Simulation summary

According to MACE-MPA-0 (machine-learned potential), VNbTi2N4 [C2/m] has a minimum optical phonon frequency ω_min at the Γ point (imaginary modes negative) of 34.10 cm-1. At the SevenNet-0+D3(BJ) (machine-learned potential) level, YLaLi6As4 [P2/m] shows a minimum optical phonon frequency ω_min at the Γ point (imaginary modes negative) of 77.35 cm-1. At the DFT (PBEsol) level, ordered In0.5Ga0.5N [P3m1] (+2% biaxial strain in the (0001) plane, other dimensions held) shows a minimum optical phonon frequency ω_min at the Γ point (imaginary modes negative) of 108.8 cm-1. At the MEAM (force field) level, rock-salt TiN [Fm-3m] (+1.5% uniaxial strain along [111]) shows a minimum optical phonon frequency ω_min at the Γ point (imaginary modes negative) of 461.5 cm-1. At the EAM (force field) level, hcp Au [P63/mmc] shows a minimum optical phonon frequency ω_min at the Γ point (imaginary modes negative) of 46.99 cm-1. At the PET-OMat-S (machine-learned potential) level, Mg3Sb2 [P-3m1] (-0.5% biaxial strain in the (11-20) plane) shows a minimum optical phonon frequency ω_min at the Γ point (imaginary modes negative) of 72.06 cm-1. At the DFT (PBE) level, LiAlO2 [P3m1] shows a minimum optical phonon frequency ω_min at the Γ point (imaginary modes negative) of 172.1 cm-1, a mean clamped-ion dielectric constant of 3.075 and a long-wavelength refractive index n_∞ averaged over polarisation directions of 1.754. In experiments on LiAlO2 (orthorhombic, Pna21), the refractive index is 1.604 (at 589 nm, least principal value). At the RPBE level, In2GaP3 [P3m1] shows a minimum optical phonon frequency ω_min at the Γ point (imaginary modes negative) of 50.86 cm-1. At the MACE-MPA-0 (machine-learned potential) level, Sc5YN6 [P-3m1] shows a minimum optical phonon frequency ω_min at the Γ point (imaginary modes negative) of 100.2 cm-1. According to PET-OMat-S+D3(BJ) (machine-learned potential), CuKH3 [I4/mcm] (+1.2% uniaxial strain along [110]) has a minimum optical phonon frequency ω_min at the Γ point (imaginary modes negative) of 103.8 cm-1. According to DFT (PBE), delta-WN [P-6m2] has a minimum optical phonon frequency ω_min at the Γ point (imaginary modes negative) of 449.1 cm-1. According to DFT (PBE), ordered Si0.5Ge0.5 [P-3m1] has a minimum optical phonon frequency ω_min at the Γ point (imaginary modes negative) of 48.35 cm-1. According to r2SCAN meta-GGA, InHg [R-3m] (+2.4% biaxial strain in the (0001) plane, other dimensions held) (remark: doubtful: the k-mesh, or the interpolation on it, may be too coarse) has a minimum optical phonon frequency ω_min at the Γ point (imaginary modes negative) of 57.99 cm-1. According to DFT (PBEsol), ordered Ge0.5Si2.5N4 [I-4] (at 8 GPa) has a minimum optical phonon frequency ω_min at the Γ point (imaginary modes negative) of 215.3 cm-1, a mean clamped-ion dielectric constant of 4.826, a long-wavelength refractive index n_∞ averaged over polarisation directions of 2.197 and an extraordinary minus ordinary refractive index of -0.001. At the DFT (PBEsol) level, 2H-CuInO2 [P63/mmc] shows a minimum optical phonon frequency ω_min at the Γ point (imaginary modes negative) of 35.63 cm-1. According to PET-OMat-S+D3(BJ) (machine-learned potential), Al2NP [R3m] (+2.4% biaxial strain in the (0001) plane) has a minimum optical phonon frequency ω_min at the Γ point (imaginary modes negative) of 143.9 cm-1.